First-principles data

MS-B86bl run on Al₃Cu₂Co₂ (I4mm) (remark: doubtful: it includes the strain energy of another functional's geometry) finished: heat of formation = -0.36 eV/atom
HSE06 run on In₇Li (Fm3̄m) (remark: doubtful) finished: average DOS within approximately ±0.2 eV of the Fermi level = 0.385 states/eV per atom
PET-OMat-S (machine-learned potential) run on Cu3Ag2Sn (Amm2), +2.4% uniaxial strain along [100] finished: strain energy = 1.032 meV per atom, σ (uniaxial, tension positive) = 1.036 GPa
r2SCAN run on Zn₃Lu₂Si (Fmmm), in the Sc₂Zn₃Si lattice finished: nearest-neighbor distance averaged over all atoms = 2.590 angstrom, mean distance between the lutetium site and the 14 closest atoms = 2.977 angstrom
WC run on Bi₆Y₅La (C2/m), -2.4% [100] uniaxial strain, lateral dimensions fixed finished: theoretical energy band gap = 0.00 eV
PBEsol run on Ru2As2TeSe (P-1), on the lattice of Fe2As2TeSe (remark: doubtful) finished: orientationally averaged effective hole mass (harmonic average) = 0.469 m_e
HSE06 run on Pb3BeS4 (P4/mmm) finished: theoretical energy band gap = 0.79 eV
SCAN+rVV10 run on PbPo (F4̄3m) finished: theoretical energy band gap = 0.00 eV
HSE06 run on Li₆PO₅I (F4̄3m), +3% biaxial strain in (001), no Poisson relaxation (remark: doubtful) finished: orientationally averaged effective hole mass (harmonic average) = 2.996 m_e
HSE06+D3 run on Kr (Im-3m) (remark: doubtful: two programs disagree under rVV10) finished: V/N = 55.4 A^3/atom
MS2 run on CdSrK₂Sb₂ (P4̄m2), in the Rb₂SrCdSb₂ lattice finished: average electron effective mass = 0.11 m_e
rVV10 run on PtVSe₂Te₂ (Cm), 120-degree spiral spin configuration finished: magnetic moment per atom = 0.00 μB/atom